Na3LiI4 (P-43m, cubic), neutral Li-site vacancy (VLi), calculated in a cell of 32 atoms by DFT-r2SCAN -> total spin magnetic moment of the cell 1 μ_B, maximum spin magnetic moment on a single atom 0.126 μ_B
SnAl2O4 (Ama2, orthorhombic) by SevenNet-0+D3(BJ) (machine-learned potential) -> cell volume per atom 14.1 A^3/atom
vacancy-ordered double perovskite rubidium hexabromostannate, In atom occupying a Sn lattice site (InSn), 1 of 4 replaced by PET-OMat-S+D3(BJ) (machine-learned potential) -> energy of substitution 0.67 eV
CeCu2SiGe (100) (I4mm, tetragonal), t_film = 4.1 Å by DFT-PBEsol (remark: doubtful) -> vacuum work function 3.90 eV
C49 titanium disilicide (Cmcm, orthorhombic), neutral Ti-site vacancy (VTi), calculated in a cell of 30 atoms by revTPSS -> mean density of states in a window of roughly ±0.4 eV centred on EF 0.283 states/eV per atom
alpha-tungsten diphosphide by DFT-PBEsol -> mean density of states in a window of roughly ±0.2 eV centred on EF 0.273 states/eV per atom
SrCaTe2 (P4/mmm), (110) surface, 12.9 Å film by MACE-MPA-0 (machine-learned potential) -> E_surf 0.29 J/m^2
Sr3MgIrO6 (R-3c, rhombohedral) by DFT-r2SCAN (remark: doubtful) -> mean density of states in a window of roughly ±0.4 eV centred on EF 0.312 states/eV per atom, spin polarization ratio near the Fermi energy -73.13 %
OsSb2, (100) film, about 9 Å thick, with Bi for the outermost Sb by HSEsol -> calculated VBM–CBM gap 0.00 eV
ScGa2AlO6 (R3, rhombohedral) by TPSS -> ΔH_mix relative to Ga3AlO6 (R3) and Sc3AlO6 (R3) 14.44 meV/atom
In3As2Sb (Pm), Ge substituting for Sb (site 1 of 2), 1 in 4 by DFT-PBE -> cell length a 7.755 Å, lattice parameter b 4.410 Å, unit-cell edge length c 10.97 Å, mean distance between the dopant and its 4 nearest neighbours 2.667 Å, relative variation of the volume per atom -1.748 %
In2ScGaO6 (R3, rhombohedral), neutral interstitial Ga (Ga_{i}), calculated in a cell of 40 atoms by DFT-PBEsol -> maximum change in position of a host atom 0.472 Å